Calculated properties

| Crystal | Symmetry | System | Theory | Remark | Result |
|---|---|---|---|---|---|
| TaRhPt | Imm2 | - | PBEsol | - | mean density of states in a window of roughly ±0.2 eV centred on EF 0.669 states/eV per atom; ⟨vF⟩ 4.657 10⁵ m/s; Hill shear modulus 104.7 GPa; Young's modulus (Voigt–Reuss–Hill average) 278.6 GPa; direction-averaged Drude plasma frequency 5.498 eV; ⟨ρλ⟩ (orientational average) 8.995 10⁻¹⁶ Ω m² |
| tetragonal BaTeSe2 | P4mm | (001)-plane biaxial strain: -1% | PBEsol | doubtful: the k-points may have missed a band edge, or a crossing of bands | mean density of states in a window of roughly ±0.2 eV centred on EF 0.016 states/eV per atom |